First-principles data

α-Al2O3 in R-3c, La on Al's site next to a vacancy of O, net spin 1 μB at charge -1 and 0 μB at charge -2 by HISS (remark: the spin is unsure; such barriers missed their lab check, and real ones can be far lower) -> electron capture barrier Eb (classical, CCD, initial charge state q = -1) 0.05 eV, Marcus activation energy for electron capture by the defect in charge state -1 0.05 eV
β-Ga2O3 in C2/m, S on O's site next to interstitial H, on the O site with 3 Ga neighbours at a mean 1.91 Å, net spin 0 μB at charge +3 and 1 μB at charge +2 by HISS (remark: a lower electronic state was found; one charge is never the lowest (negative U); the pair isn't bound at some charges; one vibration describes it poorly; from an extrapolated curve; such barriers missed their lab check, and real ones can be far lower) -> electron capture barrier Eb (classical, CCD, initial charge state q = +3) 0.00 eV, Marcus activation energy for electron capture by the defect in charge state +3 0.01 eV
HZO in Pc, no. 7, zirconium–oxygen divacancy, at an O site coordinated by 2 Hf and 2 Zr (mean distance 2.19 Å), magnetic moment 0 μB in charge state +2 and 1 μB in charge state +1, metastable configuration in charge state +1 by hybrid DFT (HSE06) (remark: a lower electronic state was found; one vibration describes it poorly; from an extrapolated curve; such barriers missed their lab check, and real ones can be far lower) -> electron capture barrier Eb (classical, CCD, initial charge state q = +2) 0.01 eV, Marcus activation energy for electron capture by the defect in charge state +2 0.03 eV
rutile TiO2 in P42/mnm, Rh on Ti's site, net spin 3 μB at charge +2 and 2 μB at charge +1 by hybrid DFT (HSE06) (remark: depends on the cell's size; from an extrapolated curve; such barriers missed their lab check, and real ones can be far lower) -> electron capture barrier Eb (classical, CCD, initial charge state q = +2) 2.19 eV, Marcus activation energy for electron capture by the defect in charge state +2 1.19 eV
wurtzite gallium nitride, complex of a Mn substitutional on Ga and a Ca substitutional on Ga, total spin moment of 3 μB in the 0 charge state and 4 μB in the -1 charge state by DD-r2SCAN (remark: such barriers missed their lab check, and real ones can be far lower) -> electron capture barrier Eb (classical, CCD, initial charge state q = 0) 0.68 eV, Marcus activation energy for electron capture by the defect in charge state 0 0.90 eV, Marcus barrier for hole capture in charge state -1 0.27 eV
3C-silicon carbide in F-43m, no. 216, Mg substitutional on Si, total spin moment of 2 μB in the 0 charge state and 1 μB in the -1 charge state by HISS (remark: from an extrapolated curve; such barriers missed their lab check, and real ones can be far lower) -> electron capture barrier Eb (classical, CCD, initial charge state q = 0) 0.87 eV, classical hole-capture energy barrier from the crossing of the configuration-coordinate curves, initial charge -1 0.28 eV
c-silicon, complex of an interstitial O atom and S on a lattice site, N↑ − N↓ equivalent to 1 μB at q = +1 and 0 μB at q = 0, higher-lying local minimum at q = 0 by HISS (remark: from an extrapolated curve; such barriers missed their lab check, and real ones can be far lower) -> classical hole-capture energy barrier from the crossing of the configuration-coordinate curves, initial charge 0 1.62 eV
monoclinic HfO2 in P21/c, Si on Hf's site next to W on Hf's site, net spin 1 μB at charge +1 and 2 μB at charge 0, in a metastable form at charge +1 by DFT (r2SCAN) (remark: the carrier changes its orbital on the way; the host also self-traps holes; from an extrapolated curve; such barriers missed their lab check, and real ones can be far lower) -> classical hole-capture energy barrier from the crossing of the configuration-coordinate curves, initial charge 0 0.96 eV
monoclinic ZrO2 in P21/c, Se on O's site, on the O site with 4 Zr neighbours at a mean 2.21 Å, net spin 1 μB at charge +5 and 0 μB at charge +4 by DD-r2SCAN (remark: it has rearranged away from the named sites; one charge is never the lowest (negative U); an unsure charge correction; the host also self-traps holes; such barriers missed their lab check, and real ones can be far lower) -> classical hole-capture energy barrier from the crossing of the configuration-coordinate curves, initial charge +4 0.02 eV, Marcus barrier for hole capture in charge state +4 0.03 eV